According to r²SCAN+rVV10, F-substituted m-HfO<sub>2</sub>(-111), initially bare, with 1.5 O per nm² removed and 2 F added for each (1.31 nm² cell) has a mean Bader charge before modification of surface Hf bonded to 1 F of the added atoms of 2.69 e, a mean Bader charge of surface Hf bonded to 1 added F, after modification of 2.75 e, an initial mean bond distance to back-bonded O neighbours, intact bonds, for surface Hf that takes up 1 added F of 2.158 Å and a d<sub>bb</sub>(Hf–O), mean over intact back bonds, after modification, surface Hf bonded to 1 added F of 2.146 Å.